## AgTaZr [P4/nmm]
r²SCAN+rVV10 results
DOS within ~0.2 eV of EF: 0.859 states/eV per atom